First-principles data

Within ωB97M-V//ωB97X-D3(BJ), the gas-phase dissociative ionization e⁻ + AsH2(NH2) → AsH(NH2)⁺ + H + 2 e⁻ (remark: not checked against measurements) is found to have a reaction threshold energy from thermochemistry at 0 K of 10.22 eV. Within RPBE//rev-vdW-DF2, the reaction Al(CH3CH(CH2)CH3)3(g) + CoH(PF3)4(g) → CoAl(s) + 3 CH3C(CH2)CH3(g) + 4 PF3(g) + 2 H2(g) (remark: this method missed its lab check, putting depositions too far uphill) is found to have a reaction energy from total electronic energies of 1.69 eV, a free energy of reaction, ΔGr, at 200 °C and a partial pressure of 1 bar for each gas of -4.05 eV, a free energy of reaction, ΔGr, at 300 °C and a partial pressure of 1 bar for each gas of -5.10 eV and a free energy of reaction, ΔGr, at 400 °C and a partial pressure of 1 bar for each gas of -6.14 eV. Hf₀.₅Zr₀.₅O₂ in the tetragonal P42/nmc structure with Lu replacing 18.8% of the cations, charge-balanced by vacancies on 4.69% of the O sites (zero pressure, one Hf₁₃Zr₁₃Lu₆O₆₁ SQS) was studied in r²SCAN (remark: not checked against measurements; the tetragonal cell has distorted in this method; nearer to cubic than to tetragonal), where its calculated band gap (counting any defect levels) equals 4.22 eV. Within RPBE//rev-vdW-DF2, CH₃CH(CH₃)NCHCH* on Si-terminated NiSi₂(111) (remark: the same calculation in rev-vdW-DF2 missed its lab check) is found to have a formation energy referenced to gas-phase CH₄, NH₃ and H₂ of 5.52 eV. Within r2SCAN+rVV10, Mo(CO)6 adsorbed on AlN(0001), with NH2 on three in four of the top Al atoms and NH3 on the rest (coverage 1.00 per nm², intact) (remark: the slab has an unscreened polarization field) is found to have a minimum nonbonded O(ads)···H(surf) distance of 2.58 Å. Within r2SCAN+rVV10, the etch step H2O2(g) → H2O (near the surface, with no covalent bond to it) + O (on the site's own Si and its neighbour Si), with the surface's Si-Si (the named bond) parted (the first reaction of H2O2 near the Si-Si dimer bond of (*O)(*Si)(*SiH)SiH; O inserted in one of its back bonds) on (2×1) Si(100) with H on every dimer atom, one each (cell area 1.18 nm²) is found to have an O···O separation in the transition state, a bond that is broken of 1.71 Å and a minimum possible magnitude of the TS imaginary frequency of 344 1/cm. Within r2SCAN-D4//ωB97X-D3(BJ), the gas-phase dissociative ionization e⁻ + SiCl2(NMe3) → SiCl(NMe3) + Cl⁺ + 2 e⁻ (remark: not checked against measurements) is found to have a reaction threshold energy from thermochemistry at 0 K of 17.40 eV. Within HSE, a Ga-on-Zn antisite neighboring a missing In atom in indium gallium zinc oxide (P2/m, monoclinic) (Ga and Zn ordered in rows, charge -1, spin 1/2, on the In site with 6 O at a mean 2.19 Å, about Cs symmetry, nucleus: In with 6 O at 2.10 to 2.27 Å, 2.22 Å from the atom with the most spin, mean of 2 alike) (remark: the isotropic part lacks core polarization) is found to have a ¹¹⁵In hyperfine A-tensor eigenvalue with the smallest absolute value of -76.0 MHz, an intermediate-magnitude principal value of the ¹¹⁵In hyperfine tensor of -77.0 MHz and a largest-magnitude principal component of the indium-115 hyperfine interaction of -82.9 MHz. NO adsorbed on a bare NiAl(110) slab (associative (non-dissociative) adsorption at 1.08 nm⁻²) was studied in r2SCAN+rVV10 (remark: this method missed its lab check), where its ΔE_ads (negative means binding) equals -2.05 eV. Within HSE, a substitutional N impurity at the O site neighboring an interstitial H atom in anatase titanium(IV) oxide (most stable configuration of each charge state) (remark: not checked against measurements) is found to have a lowest eigenvalue of the elastic dipole tensor in charge state 0 (positive for lattice expansion) of 1.5 eV, a median of the three elastic dipole tensor eigenvalues for the defect with charge 0 (positive when the crystal tends to expand) of 3.3 eV and a largest principal value of the elastic dipole tensor in charge state 0 (positive for lattice expansion) of 5.2 eV. H₂SO₄-assisted hydrolysis of the Si–O bond in the SiO₂ cluster model Si(OH)₃-OSiH₃ in aqueous solution (explicit solvation by 3 extra waters, 1 molar etchant in preassociated form, associative channel) was studied in PBE0-D3(BJ)/SMD//B3LYP-D4 (remark: this method missed its lab check), where its Gibbs free energy of association of the separated reactants into the reactant complex at 25 °C equals 12.0 kJ/mol, its activation free energy ΔG‡ from the isolated reactants to TS1 at 25 °C (H transfer with formation of the Si-O bond) equals 69.3 kJ/mol, its G(first intermediate, adduct) − G(separated reactants) at 25 °C equals 64.7 kJ/mol, its ΔG(separated reactants → adduct Int2) at 25 °C equals 73.9 kJ/mol and its free energy of the product complex with respect to the isolated reactants at 25 °C equals 28.7 kJ/mol. Cd on Ge's site in zinc-blende GeSi (F-43m) (with the pure elements as reservoirs) was studied in HSE (remark: not checked against measurements), where its ΔHf (EF = E_VBM + Eg/2) equals 2.47 eV, its lowest-formation-energy charge state at midgap equals -1 e, its formation energy (charge 0, Fermi level at VBM) equals 2.48 eV, its formation energy (charge -1, Fermi level at VBM) equals 3.02 eV and its formation energy (charge -2, Fermi level at VBM) equals 3.73 eV. Within optB88-vdW//r2SCAN+rVV10, the reaction O-H* + HfCl4 → O-HfCl3* + HCl at a full inhibitor layer of (dimethylamino)trimethylsilane (bound by SiMe3(NMe2) + H* → SiC3H9* + C2H7N; 2.7 per nm²), less one molecule per cell, on amorphous MoO₃ with 4.1 × 10¹⁴ OH/cm² (model of Mo native oxide) (supercell area of 1.46 nm²) (remark: not checked against measurements; a surface atom is drawn up, over an unknown barrier; one patch of a glass that a learned potential made) is found to have an energy of the adsorbed products relative to the separated reactants of -0.73 eV and an overall energy change of reaction from isolated reactants to isolated products of -0.37 eV. Within harmonic transition-state theory on r2SCAN+rVV10//rev-vdW-DF2, the elementary step Ru(CH₂CHCCH₂)* + * → Ru* + CH₂CHCCH₂* on Ru(10-15) (remark: the same calculation in rev-vdW-DF2 missed its lab check on barriers) is found to have a log10 of the forward rate constant in s⁻¹ at 200 °C of 3.0, a log10 of the forward rate constant in s⁻¹ at 300 °C of 4.8, a log10 of the forward rate constant in s⁻¹ at 400 °C of 6.1 and a common logarithm of the rate constant of the back reaction in s⁻¹ per site, at 300 °C and unit coverages of 4.7. Within rev-vdW-DF2, MoO3 adsorbed on Mo(111) is found to have a nearest-neighbour distance from adsorbate Mo to surface Mo of 2.47 Å, a minimum adsorbate–surface O–Mo distance of 1.96 Å and a d(Mo–O) in the adsorbate of 1.86 Å. Within r²SCAN, a freestanding NW (wire axis ∥ [10-10], D = 1.65 nm) of osmium (P6₃/mmc, hexagonal) (72 atoms per unit cell, T = 300 K, transport along the wire axis) (remark: not checked against measurements; the k-mesh may miscount a channel) is found to have a ballistic conductance G with a rigid -0.2 eV shift of the Fermi level of 13.2 G₀, a ballistic conductance G with a rigid -0.1 eV shift of the Fermi level of 13.5 G₀, a ballistic conductance G with a rigid +0.1 eV shift of the Fermi level of 11.5 G₀ and a ballistic conductance G with a rigid +0.2 eV shift of the Fermi level of 12.7 G₀. C at a substitutional site in t-tellurium was studied in r2SCAN+rVV10 with HSE06 band edges (remark: an unsure finite-size correction; a charge may not be stable; spin-orbit coupling matters here, and is left out; this method missed its lab check), where its E(0/-1) - E_VBM equals 0.24 eV, its E_CBM - E(0/-1) equals 0.37 eV, its E(-1/-2) - E_VBM equals 0.36 eV and its E_CBM - E(-1/-2) equals 0.25 eV. Within r2SCAN+rVV10, tricarbonyl(1,3-cyclohexadiene)ruthenium adsorbed on a full inhibitor layer of butanal (bound by butanal → C4H8O*; 0.9 per nm²) on a-Si₃N₄ with 4.3 NH₂/nm² and 4.3 NH/nm² (supercell area of 1.16 nm²) (remark: one patch of a glass that a learned potential made; the slab has a lower form) is found to have a closest approach of the molecule's O to any surface H atom of 2.24 Å, a h(Ru) of the precursor above the uppermost heavy atom of the unperturbed layer of -1.6 Å and a net molecular charge in the adsorbed state (Bader partitioning) of -0.02 e. an extra molybdenum atom in organosilicate glass (SiCOH) with one methyl group per three Si (charge q = 0, average of all cells) was studied in r²SCAN (remark: the glass is a bond-switching model; a saddle is unconfirmed), where its Q_Bader(Mo) at the saddle point of the migration path equals 0.48 e, its saddle-point net spin moment for migration equals 4 μ_B, its dNN(Mo) at the migration transition state equals 1.94 Å and its distortion energy of the amorphous matrix at the saddle point for migration equals 2.49 eV. Within HSE, a Si dangling bond (backed by three Si, a model of the Pb1 centre) near the interface of SiO₂ on (001) silicon (0.7 Å from interface 2 on the Si side) (remark: one site in one model; this method failed its lab check) is found to have an ε(0/-1) − E_VBM, Si of 0.95 eV. Within CCSD(T)//ωB97X-D3(BJ), gaseous SeMe(iPr) (name: isopropyl(methyl)selenium) (remark: not checked against measurements) is found to have an IE_ad of 8.10 eV. Within LAK on r2SCAN geometries, a Ga atom (bonded to 5 O; 2.96 Å from the defect) at an O vacancy holding one H (charge -1; as H on metal; the missing O was bonded to 2 In and 2 Zn; nearest metals Zn at 2.0 Å, In at 2.1 Å, In at 2.3 Å, Zn at 2.4 Å and Ga at 2.7 Å) in amorphous 2:1:2 indium-gallium-zinc oxide (remark: such values missed their lab check; a learned potential made the glass; it may ionize in a larger cell; metals trap two of the electrons, and in HSE06 such forms are almost never as stable as charge +1) is found to have a quadrupole interaction constant C_Q of the ⁷¹Ga nucleus of 11.9 MHz. Within transition-state theory on r2SCAN+rVV10, the reaction Si-O + HF → Si-F + H-O of one molecule with one Si-O bond in amorphous-phase Al₂SiO₅ (for one 1.58 Å Si–O bond chosen for a low-energy transition state, attacked Si bonded to 4 O, leaving O bonded to 1 Si and 1 Al with a bond angle of 142°) (remark: not checked against measurements; a learned potential made the glass; other bonds change too; the search is unsure in glasses with a metal; the highest of 4 saddles; the H passes by way of another atom; the attacked bond doesn't fully break; no tunnelling or back reaction) is found to have a log10 rate coefficient (s⁻¹, molecule already at the bond, 400 °C) of 7.7, a decadic logarithm of the rate in s⁻¹, normalised per bond, with the dissolved molecules in equilibrium with 1 bar of gas at 400 °C of 5.8, a log10 rate coefficient (s⁻¹, molecule already at the bond, 900 °C) of 9.7 and a decadic logarithm of the rate in s⁻¹, normalised per bond, with the dissolved molecules in equilibrium with 1 bar of gas at 900 °C of 5.7. a polar o-phase (Pca21) ZrO₂ (111) film with 5 layers of metal ions and vacuum on both sides (polar axis along c, 3 NH₃ adsorbed on each surface per 46 Å² cell) was studied in one-shot HSE06 on r2SCAN+rVV10 orbitals and geometries (remark: not checked against measurements), where its energy of the parent bulk crystal relative to the bulk monoclinic (P21/c) phase equals 62.4 meV per cation.